{"compound": "Sn4C3Ge", "space_group": "I-42m", "method": "SCAN0", "calculated band gap [eV]": 0.8}